DFT results

Calculations on molybdenum disulfide (space group P42/mnm) with LDA yield a density of electronic states g(E) within roughly 0.2 eV on either side of the Fermi level of 0.647 states/eV per atom. Calculations on WMoRuIr5 (space group Pmm2) with LDA yield a density of electronic states g(E) within roughly 0.2 eV on either side of the Fermi level of 0.678 states/eV per atom. Calculations on Cu3Au-type Cu3Pt with TM yield a density of electronic states g(E) within roughly 0.2 eV on either side of the Fermi level of 0.475 states/eV per atom. With PBEsol, we obtain for Co2Fe2Mn3 (space group Fmmm) (3 GPa) a density of electronic states g(E) within roughly 0.2 eV on either side of the Fermi level of 1.600 states/eV per atom, a spin polarization near the Fermi level of 7.06 % and a largest atomic spin magnetic moment of 2.213 μB. Calculations on Pt3Ru (space group P4/nmm) (2.5 GPa) with PBEsol yield a density of electronic states g(E) within roughly 0.2 eV on either side of the Fermi level of 1.270 states/eV per atom. Calculations on Ni4V3 (space group I4/mmm) (lattice fixed to that of Ta3Ni4) with PBEsol yield a density of electronic states g(E) within roughly 0.2 eV on either side of the Fermi level of 1.053 states/eV per atom. Calculations on CdScBi (space group P4/nmm) with PBEsol yield a density of electronic states g(E) within roughly 0.2 eV on either side of the Fermi level of 0.582 states/eV per atom. Calculations on Ni5PtPd4 (space group C2/m) (lattice fixed to that of Fe4PtNi5) with r2SCAN yield a density of electronic states g(E) within roughly 0.2 eV on either side of the Fermi level of 1.061 states/eV per atom, a spin polarization near the Fermi level of -73.31 % and a largest atomic spin magnetic moment of 0.829 μB. Calculations on GeBi2Se2Te2 (space group R-3m) (4 GPa) with r²SCAN+rVV10 yield a density of electronic states g(E) within roughly 0.2 eV on either side of the Fermi level of 0.399 states/eV per atom. With LDA+SOC, we obtain for Ir6CrTa (space group P4/mmm) a density of electronic states g(E) within roughly 0.2 eV on either side of the Fermi level of 0.723 states/eV per atom, a largest atomic spin magnetic moment of 1.427 μB and a maximum magnitude of the site-projected orbital moment of 0.025 μB. With PBEsol, we obtain for CuSrSb2 (space group P4/nmm) (lattice fixed to that of CaCuSb2) a density of electronic states g(E) within roughly 0.2 eV on either side of the Fermi level of 0.416 states/eV per atom. With vdW-DF-cx, we obtain for Zn3N2 (space group R-3c) a density of electronic states g(E) within roughly 0.2 eV on either side of the Fermi level of 0.034 states/eV per atom. Calculations on IrTi4Zr (space group C2/m) with LDA yield a density of electronic states g(E) within roughly 0.2 eV on either side of the Fermi level of 1.199 states/eV per atom. Calculations on InGa4N3Bi2 (space group R3m) with PBEsol yield a density of electronic states g(E) within roughly 0.2 eV on either side of the Fermi level of 0.274 states/eV per atom. With SOGGA, we obtain for Ni7Sn (space group Fm-3m) a density of electronic states g(E) within roughly 0.2 eV on either side of the Fermi level of 1.408 states/eV per atom, a spin polarization near the Fermi level of -61.41 % and a largest atomic spin magnetic moment of 0.585 μB. Calculations on GaPd3 (space group P63/mmc) (lattice fixed to that of Pd3Al) with PBEsol yield a density of electronic states g(E) within roughly 0.2 eV on either side of the Fermi level of 0.882 states/eV per atom.